Computed values

LiNbO3-type ScFeO3 (R3c), neutral Fe vacancy, 40-atom cell; PBE; net spin moment of the cell 1.998 μB; largest spin moment on one atom 3.678 μB
rock salt AlN, neutral N_{i} center, 32-atom supercell; PBE; net spin moment of the cell 1 μB; largest spin moment on one atom 0.220 μB
BiTeI, Si_{Bi} center in a sheet, +0.75% in-plane biaxial strain, 14.3% Si doping; PBE+D3(BJ); net spin moment of the cell 1 μB; largest spin moment on one atom 0.344 μB
trigonal ordered W0.5Mo0.5Se2 (P-3m1), Sc_{W} center, 1 in every 6 substituted; PBE+D3(BJ) (remark: doubtful); net spin moment of the cell 0.228 μB; largest spin moment on one atom 0.043 μB
orthorhombic Y3InN4 (Cmmm), neutral V_{In} center, 32-atom supercell; PBEsol (remark: doubtful: the moment doesn't fit the electron count, so bands are partly filled on this k-mesh); net spin moment of the cell 1.905 μB; largest spin moment on one atom 0.228 μB
hexagonal ordered W0.5Mo0.5O2 (P-6m2), neutral Mo_{i} center, 24-atom supercell; LDA (remark: doubtful); net spin moment of the cell 0.001 μB
trigonal InGa2PAs2 (P3m1), Si_{Ga} center (next to 1 As and 3 P), 25% Si doping; r2SCAN (remark: doubtful); net spin moment of the cell 0.143 μB; largest spin moment on one atom 0.038 μB
rhombohedral AlGaMgO4 (R3m), neutral V_{Ga} center, 28-atom supercell; PBE; net spin moment of the cell 3 μB; largest spin moment on one atom 0.522 μB
rhombohedral MnZnTe2 (R3m), neutral V_{Te} center (next to 3 Mn and 1 Zn), 28-atom supercell; HSEsol (remark: not the ground state; doubtful); net spin moment of the cell 35 μB
trigonal ordered GaSe0.75S0.25 (P3m1), neutral Ga_{Se} center (site 1 of 6), 48-atom supercell; PBE+D3(BJ) (remark: doubtful: the moment doesn't fit the electron count, so bands are partly filled on this k-mesh); net spin moment of the cell 0.750 μB; largest spin moment on one atom 0.092 μB
SnGeSiN4 (Pm), Al substituting for Sn (site 1 of 2), 1 in 4; PBE (remark: doubtful: the moment doesn't fit the electron count, so bands are partly filled on this k-mesh); net spin moment of the cell 0.694 μB; largest spin moment on one atom 0.130 μB
spinel ZnIn2O4 (Fd-3m), neutral V_{Zn} center, 28-atom supercell; LDA (remark: doubtful); net spin moment of the cell 2 μB; largest spin moment on one atom 0.355 μB